{"compound": "Ni₃Fe₃Se₅S₃", "space_group": "Cm", "method": "r2SCAN meta-GGA", "volumetric mass density [g/cc]": 5.45, "E_hull (compound itself excluded from the hull) [meV per atom]": 8, "N(E_F) [per eV per atom]": 0.32}
{"compound": "CeNiC₂", "space_group": "Cc", "system": "no spin", "method": "r2SCAN meta-GGA", "volumetric mass density [g/cc]": 7.23, "cohesive energy per atom [eV per atom]": 6.25, "N(E_F) [per eV per atom]": 1.132}
{"compound": "cubic SrFeO₃", "method": "DFT (PBE)", "volumetric mass density [g/cc]": 5.61, "E_hull (compound itself excluded from the hull) [meV per atom]": -14, "cohesive energy per atom [eV per atom]": 5.17, "N(E_F) [per eV per atom]": 0.22, "expt.": "density = 5.488 g/cm³ (perovskite, from unit-cell volume)"}
{"compound": "Na₇LiGe₂O₈", "space_group": "P1", "method": "r2SCAN meta-GGA", "volumetric mass density [g/cc]": 3.14, "E_hull (compound itself excluded from the hull) [meV per atom]": 21, "cohesive energy per atom [eV per atom]": 4.09}
{"compound": "cubic BaZrO3", "space_group": "Pm-3m", "method": "r2SCAN meta-GGA", "volumetric mass density [g/cc]": 6.18, "E_hull (compound itself excluded from the hull) [meV per atom]": -69, "cohesive energy per atom [eV per atom]": 6.85, "expt.": "density = 6.24 g/cm³ (cubic perovskite)"}
{"compound": "FeGe3O7(OH)", "space_group": "Pm", "method": "r2SCAN meta-GGA", "volumetric mass density [g/cc]": 5.70, "E_hull (compound itself excluded from the hull) [meV per atom]": 36, "cohesive energy per atom [eV per atom]": 4.85}
{"compound": "NiTeCl", "space_group": "P4₂/mmc", "method": "r2SCAN meta-GGA", "volumetric mass density [g/cc]": 5.39, "E_hull (compound itself excluded from the hull) [meV per atom]": 106, "cohesive energy per atom [eV per atom]": 3.28, "N(E_F) [per eV per atom]": 0.36}
{"compound": "Lu₃RhPd₂Ga₃", "space_group": "P6̄2m", "method": "r2SCAN meta-GGA", "volumetric mass density [g/cc]": 10.50, "E_hull (compound itself excluded from the hull) [meV per atom]": 21, "cohesive energy per atom [eV per atom]": 4.81, "N(E_F) [per eV per atom]": 0.70}
{"compound": "AgMnF₄", "space_group": "P2₁/c", "method": "DFT (PBE)", "volumetric mass density [g/cc]": 4.45, "E_hull (compound itself excluded from the hull) [meV per atom]": -1, "cohesive energy per atom [eV per atom]": 3.82}
{"compound": "Li2CdSnS4", "space_group": "Pc", "method": "r2SCAN meta-GGA", "volumetric mass density [g/cc]": 3.38, "cohesive energy per atom [eV per atom]": 3.43}
{"compound": "LaAuGe", "space_group": "P213", "method": "r2SCAN meta-GGA", "volumetric mass density [g/cc]": 8.97, "cohesive energy per atom [eV per atom]": 4.58}
{"compound": "Ca₂CrSbO₆", "space_group": "R3", "method": "r2SCAN+U", "volumetric mass density [g/cc]": 4.62, "E_hull (compound itself excluded from the hull) [meV per atom]": 33}